- Li₂CaZrO₄ (P3̄m1): PBE+D3(BJ) density 3.352 g/cm³, mean distance to the nearest neighbour 2.080 Å, lattice constant a 3.247 Å, lattice constant c 11.35 Å, mean distance from the Zr site to its 6 nearest neighbours 2.114 Å
- LiO4I (I41/a): DFT (PBE) density 3.664 g/cm³, lattice constant a 4.711 Å, mean distance from the Li site to its 8 nearest neighbours 2.693 Å
- TiVCN (P4/mmm): r2SCAN meta-GGA density 5.593 g/cm³, mean distance to the nearest neighbour 2.089 Å, lattice constant a 2.955 Å, lattice constant c 4.245 Å, mean distance from the V site to its 6 nearest neighbours 2.100 Å
- In₆O (R3̄m): r2SCAN meta-GGA density 5.459 g/cm³, mean distance to the nearest neighbour 2.377 Å, lattice constant a 8.341 Å, lattice constant c 21.35 Å, mean distance from the In site to its first shell of neighbours 2.849 Å
- Cd₈S₃Se₅ (P2/m): DFT (PBEsol) density 6.798 g/cm³, mean distance to the nearest neighbour 2.749 Å, lattice constant a 6.788 Å, lattice constant b 3.913 Å, lattice constant c 12.99 Å, β of the conventional cell 100.0 °
- TiTaRuAl (P4mm): DFT (PBE) density 9.189 g/cm³, mean distance to the nearest neighbour 2.716 Å, lattice constant a 2.969 Å, lattice constant c 7.317 Å, mean distance from the Al site to its 14 nearest neighbours 3.022 Å
- MgZnO₂ (P3m1), P3m1 site ordering, fraction of unlike pairs = 33%: DFT (PBE) density 4.120 g/cm³, mean distance to the nearest neighbour 1.995 Å, lattice constant a 3.297 Å, lattice constant c 15.63 Å
- GdNiAl₃ (I4mm): DFT (PBEsol) density 5.575 g/cm³, mean distance to the nearest neighbour 2.469 Å, lattice constant a 4.140 Å, lattice constant c 10.32 Å, mean distance from the Ni site to its 5 nearest neighbours 2.344 Å
- NbTiN₂ (P4/mmm): DFT (PBEsol) density 7.040 g/cm³, mean distance to the nearest neighbour 2.149 Å, lattice constant a 3.044 Å, lattice constant c 4.298 Å, mean distance from the Nb site to its 6 nearest neighbours 2.151 Å
- Co₃NiSi₈ (Pm3̄m), uniaxial [001] strain of +1.6%: DFT (PBE) density 4.887 g/cm³, mean distance to the nearest neighbour 2.329 Å, shortest distance from Co to its first shell of neighbours 2.326 Å, longest distance from Co to its first shell of neighbours 2.329 Å, mean transverse strain -0.642 %
- Co₄AlGe₃ (R3): DFT (PBEsol) density 8.453 g/cm³, mean distance to the nearest neighbour 2.350 Å, lattice constant a 6.404 Å, lattice constant c 7.975 Å, mean distance from the Al site to its 13 nearest neighbours 2.613 Å
- HfTaVC3 (C2/c): DFT (PBE) density 11.21 g/cm³, mean distance to the nearest neighbour 2.182 Å, lattice constant a 5.474 Å, lattice constant b 9.400 Å, lattice constant c 5.461 Å, β of the conventional cell 109.7 °